Simulation summary

| formula | symmetry | system | functional | remark | result |
|---|---|---|---|---|---|
| tetragonal AsO₄Pd (110) | I4₁md | film 9.2 angstroms in thickness | HSEsol | doubtful: it includes the strain energy of another functional's geometry | surface energy 0.19 J/m² |
| YZrHCl | R3m | Sc substituting for Y, 1 in 7 | DFT (PBEsol) | - | substitution energy -0.14 eV |
| RhAg7 | Fm-3m | Zn substituting for Ag (next to 12 Ag), 14.3% Zn | DFT (r2SCAN) | - | density of states within about 0.4 eV of the Fermi level 0.374 states/eV per atom |
| Pt2Au | - | (0001) film, about 14 Å thick ({111} on the underlying cubic axes), with Pd for the outermost Pt | hybrid DFT (HSE06) | - | calculated band gap 0.00 eV |
| rhombohedral Ca₂Ir₃Si | R3̄m | - | DFT (LDA) | - | density of states within about 0.4 eV of the Fermi level 0.640 states/eV per atom |
| tetragonal PdPt₃S₄ | P4₂/m | - | PBEsol+DMFT | - | largest lasting moment of a d shell in the paramagnet 0.000 μB; largest instantaneous moment of a d shell 0.821 μB |
| monoclinic scandium oxide | - | Pd_Sc defect (site 3 of 3), sublattice concentration 1/12 | hybrid DFT (HSE06) | - | lattice constant a 13.17 Å; lattice constant b 3.197 Å; lattice constant c 7.998 Å; mean distance from the doped site to its 6 nearest neighbours 2.111 Å; change in volume per atom -0.231 % |
| rhombohedral Ba₂Mg₁₇ | R3̄m | neutral v_Ba defect, supercell of 38 atoms | PBEsol+D3(BJ) | - | density of states within about 0.4 eV of the Fermi level 0.519 states/eV per atom |
| rhombohedral As₄PSe₃Y₈ | R3̄m | neutral As_Se defect, relative to the pure elements, supercell of 32 atoms | DFT (PBEsol) | - | formation energy 0.66 eV |
| triclinic Cs₂SeTe₂Tl₂ | P1̄ | - | DFT (r2SCAN) | - | volume 44.2 Å³ per atom |
| monoclinic AuCrSe₄ | P2/m | neutral Au_Se defect (next to 2 Cr and 1 Se), supercell of 24 atoms | r²SCAN+rVV10 | doubtful: the moment doesn't fit the electron count, so bands are partly filled on this k-mesh | net spin moment of the cell 0.733 μB; largest spin moment on one atom 3.140 μB |
| monoclinic NbS₃SeW | Pm | neutral v_Nb defect, supercell of 36 atoms | r²SCAN+D3(BJ) | - | density of states within about 0.4 eV of the Fermi level 0.439 states/eV per atom |
| CuGePSe | R3m | Bi substituting for Se, 1 in 13 | SevenNet-0 (machine-learned potential) | - | substitution energy 1.12 eV |
| pyrochlore lutetium titanate | - | W_Ti defect, sublattice concentration 1/8 | DFT (PBEsol) | doubtful: the moment doesn't fit the electron count, so bands are partly filled on this k-mesh | net spin moment of the cell 1.077 μB; largest spin moment on one atom 0.486 μB |
| cubic BiInSn | F4̄3m | - | DFT (r2SCAN) | - | formation energy 0.15 eV per atom |
| monoclinic Pb₄S₄SeSn | C2/m | neutral v_Pb defect (next to 6 S), supercell of 30 atoms | DFT (r2SCAN) | - | mean outward shift of the defect site's first shell of neighbours 0.163 Å; largest shift of a host atom 0.274 Å |
| monoclinic AuBaBiSe₃ (010) | P2₁/m | film 8.5 angstroms in thickness | SCAN+rVV10 | doubtful: the cells may differ in a second way, such as a distortion that only some of them made, so their differences needn't come from the stated change | electron affinity 4.42 eV |
| Fe₂GaNi inverse Heusler alloy (110) | - | film 8.0 angstroms in thickness | DFT (PBEsol) | - | work function 4.86 eV |
| pyrite-type RuS2 | Pa-3 | (110) surface, 7.9 Å film | MS2 | doubtful: it includes the strain energy of another functional's geometry | surface energy 2.06 J/m² |
| cubic CoGa₂Ru | Fm3̄m | - | hybrid DFT (HSE06) | - | calculated band gap 0.00 eV |
| tetragonal CoNi₂Y₃ | P4/mmm | neutral v_Co defect, supercell of 24 atoms | DFT (PBEsol) | - | mean outward shift of the defect site's first shell of neighbours 0.009 Å; largest shift of a host atom 0.065 Å |
| tetragonal Au₂CaSr₂ (100) | P4/mbm | film 12.1 angstroms in thickness | BLYP | - | density of states within about 0.2 eV of the Fermi level 0.555 states/eV per atom |
| hexagonal HgMnSe₂ | P6₃/mmc | neutral v_Hg defect, supercell of 32 atoms | DFT (PBEsol) | - | density of states within about 0.4 eV of the Fermi level 0.431 states/eV per atom; spin polarisation near the Fermi level -27.31 %; net spin moment of the cell 20.96 μB; largest spin moment on one atom 2.643 μB |
| cubic InPd₃ | Pm3̄m | As_In defect, sublattice concentration 1/8 | DFT (r2SCAN) | - | lattice constant a 3.995 Å; mean distance from the doped site to its 12 nearest neighbours 2.791 Å; change in volume per atom -0.765 % |